monoclinic LaCuTeS (P2_1/c) by Boltzmann equation in r2SCAN => r2SCAN BTE coherent share of κ_lat at 300 K 8.00 %, lattice thermal conductivity anisotropy κ_max/κ_min at 300 K (r2SCAN) 1.63, lowest directional κL at 300 K (r2SCAN) 1.38 W/m-K, mean relative phonon linewidth at 300 K (r2SCAN) 2.3 %, r2SCAN BTE lattice thermal conductivity at 300 K, averaged over x, y and z 1.76 W/m-K
tetragonal ordered CdTe0.5Se0.5 (P-4m2) by Boltzmann equation in r2SCAN+rVV10 => r2SCAN BTE coherent share of κ_lat at 300 K 1.82 %, r2SCAN Boltzmann-transport lattice thermal conductivity anisotropy (highest/lowest direction) at 300 K 1.06, lowest directional κL at 300 K (r2SCAN, phonon BTE) 3.38 W/m-K, mean relative phonon linewidth at 300 K (BTE, r2SCAN) 3.05 %, r2SCAN BTE lattice thermal conductivity at 300 K, averaged over x, y and z 3.51 W/m-K